Calculated properties

| Crystal | Case | Method | Remark | Result |
|---|---|---|---|---|
| unsupported (100) nanosheet comprising 6 cationic layers of orthorhombic Pca21-Hf0.5Zr0.5O2 | polar axis c, Hf and Zr in alternate planes, 1×2 cell, bare, doped with 2 La for Hf and 1 O vacancy per 51 Å² cell, dopants in the outermost cation layer at the face with the lower vacuum level before doping | r2SCAN+rVV10 | not checked against measurements; the doped film is only metastable | La solution energy with hexagonal La2O3 as reactant and monoclinic HfO2 as product -0.474 eV per La; change with doping in E_vac(high) − E_vac(low), with high and low denoting the faces as ranked before doping 1.91 eV |
| substrate-free ZrO2 film 6 cation layers thick, cut parallel to the (-111) plane of the monoclinic P21/c crystal | clean surfaces, 2 La substituting for Zr and 1 O vacancy per 44 Å² cell, dopants in the surface cation layer | LDA on r2SCAN+rVV10 geometries | not checked against measurements | La solution energy with hexagonal La2O3 as reactant and monoclinic ZrO2 as product -0.610 eV per La; vacuum-level offset of the doped film minus that of the undoped film (dopant-side face relative to the opposite face) -1.46 eV |
| substrate-free HfO2 film 6 cation layers thick, cut parallel to the (001) plane of the monoclinic P21/c crystal | 2×1 cell, bare, doped with 2 La for Hf and 1 O vacancy per 53 Å² cell, dopants in the middle layers | one-shot HSE06 on r2SCAN+rVV10 orbitals and geometries | not checked against measurements; the doped film is only metastable | La solution energy with hexagonal La2O3 as reactant and monoclinic HfO2 as product 0.953 eV per La |